Computed values

1. Zn5S4Te(100) slab (space group I-4), 8.7 Å film: HISS ionization energy 6.6 eV
2. CoFeMn2 (space group I4/mmm), substitutional Zn on the Mn site, 1 in 16: PBEsol+DMFT largest lasting moment of a d shell in the paramagnet 1.297 μB, largest instantaneous moment of a d shell 2.388 μB
3. Au2Pd6Pt(100) slab (space group C2/m), 8.3 Å film: DFT-LDA (remark: doubtful: it includes the strain energy of another functional's geometry) surface energy 2.2 J/m2
4. Zn3Ni4Fe (space group P4/mmm): HSE06 hybrid DFT (remark: doubtful: it relaxed to a cell whose proportions differ from the given one's by over 8%) density of states within about 0.4 eV of the Fermi level 0.244 states/eV per atom, spin polarisation near the Fermi level -6.29 %, largest spin moment on one atom 3.490 μB